Calculated properties

formula & space group & functional & result & measured \\
\hline
Na3Sr2WO6 & C2/m & r²SCAN+U & separation of the two highest valence bands in the VBM spin channel 2.20 eV & - \\
C8H17NSSi & P-1 & r²SCAN+rVV10 & 2p-projected electron count per N site in the occupied bands 2.9; band center ε_2p − E$_{VBM}$ of occupied N states -5.42 eV; 1s-projected electron count per H site in the occupied bands 0.6; band center ε_1s − E$_{VBM}$ of occupied H states -5.16 eV; 3p-projected electron count per Si site in the occupied bands 1.6; band center ε_3p − E$_{VBM}$ of occupied Si states -3.19 eV & - \\
Ta2MnB2 & Immm & r2SCAN & imaginary dielectric function ε$_{2}$ (interband only) at 0.5 eV 66; imaginary dielectric function ε$_{2}$ (interband only) at 0.75 eV 49; imaginary dielectric function ε$_{2}$ (interband only) at 1 eV 39; imaginary dielectric function ε$_{2}$ (interband only) at 1.25 eV 31; imaginary dielectric function ε$_{2}$ (interband only) at 1.5 eV 31; imaginary dielectric function ε$_{2}$ (interband only) at 2 eV 21 & - \\
Mn1 O6 Sr2 W1 & C2/m & r²SCAN+U & hull distance 0.0 meV/atom; ρ$_{calc}$ 6.53 g/cm³ & Mn1 O6 Sr2 W1 (cubic, (NH4)3FeF6 type, Fm-3m): density 6.59 g/cm³ (calculated from lattice constant) \\